Simulation summary

When ZrSn$_2$Ga (#139) is calculated with PET-OMAD-S (machine-learned potential), the atomic volume is 20.8 Å³ per atom. We ran optB88-vdW on Al$_2$SeSH$_2$ (#1) and found that its atomic volume is 20.2 Å³ per atom. We ran PBEsol on LaAuSe$_2$ (#12) (-3% biaxial strain in the (001) plane) and found that its atomic volume is 27.7 Å³ per atom. We ran LDA on GaIn$_2$As$_2$Sb (#119) and found that its atomic volume is 27.4 Å³ per atom. We ran HISS+SOC on stannite Cu$_2$CdSiTe$_4$ (#121) (+3% biaxial strain in the (110) plane) and found that its atomic volume is 29.1 Å³ per atom. We ran PET-OMat-S (machine-learned potential) on AgYS2 (I41/amd) and found that its atomic volume is 22.4 Å³ per atom. We ran BLYP on YAl3O6 (R3) (+1.5% uniaxial strain along [0001]) and found that its atomic volume is 10.3 Å³ per atom. We ran PBEsol on YZr$_3$N$_4$ (#65) and found that its atomic volume is 12.3 Å³ per atom.